Computed values

interstitial C at the coincidence interface of C54 TiSi2(001) with bcc Ta(110), most stable site, one solute atom per 1.18 nm², matched at 6:15 surface cells, rotated by 10.7°, Ta strained by 1.6% and 0.2%, with a the shortest axis and c the longest
functional: DFT (r2SCAN)
remark: an idealized interface, with no sites tried inside the Ta
distance from the C solute to the nearest Ta atom: 2.05 Å
distance from the C solute to the nearest Ti atom: 2.27 Å
Bader charge of the C solute: -1.99 e
Voronoi volume VV of solute C: 10.1 Å3

interstitial C at the coincidence interface of tetragonal MoSi2(110) with bcc Ta(110), most stable solute site, one solute atom every 1.06 nm², 3:7 match of surface cells, rotated 24.7°, Ta strained 1.4% and -3.1% in-plane
functional: DFT (r2SCAN)
remark: an idealized interface, with no sites tried inside the Ta
distance from the C solute to the nearest Ta atom: 2.03 Å
distance from the C solute to the nearest Mo atom: 2.54 Å
Bader charge of the C solute: -1.83 e
Voronoi volume VV of solute C: 10.7 Å3